Simulation summary

1. Y<sub>3</sub>Au<sub>4</sub>Si<sub>4</sub> (yttrium gold silicide) (Immm, no. 71), neutral Au antisite on the Si site (3-fold site), 33 atoms per supercell, pure elements as reference: HSE (remark: doubtful: it includes the strain energy of another functional's geometry) formation enthalpy 1.05 eV
2. Hf<sub>6</sub>MnAs<sub>2</sub> (hafnium manganese arsenide) (P31m, no. 157), neutral Mn antisite on the Hf site (14-fold site), 27 atoms per supercell, pure elements as reference: SOGGA (remark: doubtful: it includes the strain energy of another functional's geometry) formation enthalpy 0.99 eV
3. Cd<sub>2</sub>Hg<sub>2</sub>SSe<sub>3</sub> (P3m1, no. 156), neutral S antisite on the Se site (site 1 of 3), 32 atoms per supercell, pure elements as reference: GGA-PBEsol formation enthalpy -0.09 eV
4. Ge3Si (Pmc21), neutral Ge vacancy (site 2 of 3), 32-atom cell, Ge-rich: GGA-PBEsol (remark: doubtful: a label or description may not fit the structure that was computed) formation enthalpy 2.43 eV